Calculated properties

thermal ALD cycle Co2(CO)8 → purge → Si2Cl6 → purge → H2 → purge for CoSi2 on the Si-terminated (111) surface of CoSi2, doses: 10 Pa for 2 s then 100 Pa for 10 s then 100 Pa for 10 s, with 5 s purges | a mean-field microkinetic model on optB88-vdW//rev-vdW-DF2 (worse than guessing on published processes) (remark: this model missed its lab check; growth from the precursor alone may be false; the model has no sink for the precursor's carbon, so any that stays limits growth; no growth of CoSi2; that may be false, as this functional puts deposition too far uphill) | net per-cycle Co growth at 200 °C: 0.012 atoms/nm² | net per-cycle Si growth at 200 °C: 0.014 atoms/nm²
alpha-cristobalite SiO2 (101) surface carrying 4.9 × 10¹⁴ single silanols/cm², band of the Si-O stretch of OH bonded to Hf and Si (one mode per cell) at the reacting site after the step Hf-O-H* + SiCl4 → Hf-O-SiCl3* + HCl (earlier: HfCl4 binds at O-H and loses Cl as HCl, then H2O replaces the grafted group's Cl with OH, releasing HCl (three times)), lateral cell size 1.6 nm² | DFT-PBEsol (remark: not checked against measurements; another conformer than in r2SCAN+rVV10; a dipole slope is far from the other methods'; the product may have lower forms) | integrated IR absorption intensity per cell, polarised along the surface normal: 43 km/mol
surface step Si3H8* + Br* → SiH3SiH2SiH2* + HBr* on the Sc/Si-terminated (010) surface of ScSi, indexed with axes c < a < b | rev-vdW-DF2 (remark: this method missed its lab check; no saddle, and the path may rise further) | top of the proposed energy profile, referenced to the individually adsorbed reactants: 2.92 eV
monoclinic (P21/c) HfO2 with Ca on 6.25% of the cation sites and W on 6.25% of the cation sites, stress-free, one quasi-random Hf28Ca2W2O64 cell | DFT-HSE06 (remark: not checked against measurements) | computed electronic band gap (counting any defect levels): 3.93 eV